First-principles data

| Compound | System | Theory | Remark | Core-level Hf 4f7/2 binding energy (from the vacuum level of the adsorbate-free surface, calibrated to one measured line) [eV] |
|---|---|---|---|---|
| amorphous HfO2 with 6.7 F atoms/nm² | surface Hf atom (bonded to 6 O, and to F of the adsorbate; 3.7 Å below the adsorbate-free surface's top heavy atom) beside intact adsorbed SiF4, adsorption density 0.84 nm⁻² | PBEsol ΔSCF on r²SCAN+rVV10 geometries | its lab check passed, but had no case like this; one small patch, and a learned potential made the glass; the surface is metastable, as it has a lower form; its calibration, in a metal, may not carry over; a bond of the surface opens; less sure for a transition metal in a compound | 21.93 |